| compound | symmetry | functional | volume [Å³/atom] |
|---|---|---|---|
| Sr2Hg4CdTl | R-3m, no. 166 | PBEsol | 25.8 |